Compound  System  Functional  Remark  Stable charge with the Fermi level at the VBM of Al0.25Ga0.75N [e]  Stable charge with the Fermi level at the CBM of Al0.25Ga0.75N [e]
a Ga dangling bond (backed by three N) with Si in place of the Ga near the interface of SiO2 on the polar faces of Al0.25Ga0.75N  0.6 Å into the Al0.25Ga0.75N from interface 1, the metal face, (0001), of Al0.25Ga0.75N against SiO2  HISS  one site in one model; shallow levels aren't counted; the defect moves or rebonds away from this site; its depth differs with its charge  2  -1